Computed values

[r²SCAN] rhombohedral C1 Hf7 N6 [R-3m, No. 166], -2% biaxial strain in the (0001) plane: unit-cell edge length a = 3.139 Å, cell length c = 55.82 Å, density ρ = 14.07 g/cm^3, mean distance to the closest neighbouring atom = 2.239 Å, shortest Hf nearest-neighbour distance = 2.234 Å, longest Hf bond length in the first coordination shell = 2.286 Å
[PBE+D3(BJ)] monoclinic Hf1 Pt1 S4 [P2/m, No. 10], +1.6% biaxial strain in the (001) plane: unit-cell edge length a = 5.724 Å, b lattice parameter = 3.653 Å, cell length c = 5.841 Å, density ρ = 6.831 g/cm^3, mean distance to the closest neighbouring atom = 2.450 Å, shortest S nearest-neighbour distance = 2.428 Å